formula	symmetry	theory	result
B$_6$ClK$_3$O$_{10}$	No. 160	r²SCAN	EFG tensor eigenvalue V$_{zz}$ for K 1.67 ×10²¹ V/m²; η$_Q$(K) 0.19; magnitude of the K quadrupole coupling constant 2.44 MHz; highest pure quadrupole resonance frequency of potassium 1.23 MHz; EFG tensor eigenvalue V$_{zz}$ for Cl -1.36 ×10²¹ V/m²; η$_Q$(Cl) 0.00
CaGa$_2$Pt$_2$Y	No. 164	r²SCAN	EFG tensor eigenvalue V$_{zz}$ for Ca -1.81 ×10²¹ V/m²; η$_Q$(Ca) 0.00; magnitude of the Ca quadrupole coupling constant 1.78 MHz; highest pure quadrupole resonance frequency of calcium 0.382 MHz; EFG tensor eigenvalue V$_{zz}$ for Y -2.14 ×10²¹ V/m²; η$_Q$(Y) 0.00
C$_{14}$H$_{18}$N$_2$O	No. 2	r²SCAN+rVV10	EFG tensor eigenvalue V$_{zz}$ for O -13.9 ×10²¹ V/m²; η$_Q$(O) 0.35; magnitude of the O quadrupole coupling constant 8.61 MHz; highest pure quadrupole resonance frequency of oxygen 2.52 MHz
CoSi$_3$Tb	No. 107	r²SCAN	EFG tensor eigenvalue V$_{zz}$ for Co -1.62 ×10²¹ V/m²; η$_Q$(Co) 0.00; magnitude of the Co quadrupole coupling constant 16.4 MHz; highest pure quadrupole resonance frequency of cobalt 3.52 MHz
Hf3C2P	P63/mmc	r²SCAN	EFG tensor eigenvalue V$_{zz}$ for C 0.32 ×10²¹ V/m²; η$_Q$(C) 0.00; EFG tensor eigenvalue V$_{zz}$ for P -0.54 ×10²¹ V/m²; η$_Q$(P) 0.00
CuI$_2$O$_2$Sr$_2$	No. 139	r²SCAN+U+rVV10	EFG tensor eigenvalue V$_{zz}$ for Sr 0.63 ×10²¹ V/m²; η$_Q$(Sr) 0.00; magnitude of the Sr quadrupole coupling constant 4.65 MHz; highest pure quadrupole resonance frequency of strontium 0.775 MHz; EFG tensor eigenvalue V$_{zz}$ for Cu -10.5 ×10²¹ V/m²; η$_Q$(Cu) 0.00
MgZr4C3	R-3m	r²SCAN	EFG tensor eigenvalue V$_{zz}$ for Mg -1.76 ×10²¹ V/m²; η$_Q$(Mg) 0.00; magnitude of the Mg quadrupole coupling constant 8.47 MHz; highest pure quadrupole resonance frequency of magnesium 2.54 MHz
AlFeMgO$_4$	No. 91	r²SCAN+U	EFG tensor eigenvalue V$_{zz}$ for Al -0.51 ×10²¹ V/m²; η$_Q$(Al) 0.87; magnitude of the Al quadrupole coupling constant 1.80 MHz; highest pure quadrupole resonance frequency of aluminum 0.487 MHz
Pd$_2$Pt$_3$Sc$_4$	No. 12	r²SCAN	EFG tensor eigenvalue V$_{zz}$ for Pd -8.26 ×10²¹ V/m²; η$_Q$(Pd) 0.73; magnitude of the Pd quadrupole coupling constant 132 MHz; highest pure quadrupole resonance frequency of palladium 36.5 MHz
Pd$_9$Sn$_2$Te	No. 123	r²SCAN	EFG tensor eigenvalue V$_{zz}$ for Sn -1.08 ×10²¹ V/m²; η$_Q$(Sn) 0.00; EFG tensor eigenvalue V$_{zz}$ for Te 12.9 ×10²¹ V/m²; η$_Q$(Te) 0.00
Ti2AsTe6	C2/m	r²SCAN+rVV10	EFG tensor eigenvalue V$_{zz}$ for Ti -1.93 ×10²¹ V/m²; η$_Q$(Ti) 0.80; magnitude of the Ti quadrupole coupling constant 11.6 MHz; highest pure quadrupole resonance frequency of titanium 2.31 MHz; EFG tensor eigenvalue V$_{zz}$ for As 4.33 ×10²¹ V/m²; η$_Q$(As) 0.79
BaBi$_2$Pt	No. 65	r²SCAN+rVV10	EFG tensor eigenvalue V$_{zz}$ for Ba -5.64 ×10²¹ V/m²; η$_Q$(Ba) 0.33; magnitude of the Ba quadrupole coupling constant 32.2 MHz; highest pure quadrupole resonance frequency of barium 16.4 MHz; EFG tensor eigenvalue V$_{zz}$ for Bi 50.1 ×10²¹ V/m²; η$_Q$(Bi) 0.32